Simulation summary

Q: What does PBEsol give for a zinc substitutional on magnesium (Zn_Mg) in MgScCo4B4 (P4/mmm) (1 in 4)?
A: The energy of substitution is 0.75 eV.

Q: What does PBEsol give for a rhenium substitutional on hafnium (Re_Hf) in scheelite hafnium germanate (1 in 10) (remark: doubtful)?
A: The computed widest DOS gap near the Fermi level EF is 2.353 eV.